Calculated properties

HfTiZr8In2 (C2/m); WC; N(E) within ~0.4 eV of E_F: 1.252 states/eV per atom